At the r²SCAN level, Y at the coincidence interface of Cu(111) with bcc Ta(110) (most stable site, one solute atom per 0.78 nm², matched at 14:10 surface cells, rotated by 10.2°, Ta strained by 3.1% and -2.7%) (remark: an idealized interface, with no sites tried inside the Ta) shows a shortest Y-Cu distance from the solute of 2.66 Å, a Bader charge of the Y solute of 1.54 e and a Voronoi volume of the Y solute of 14.3 Å³.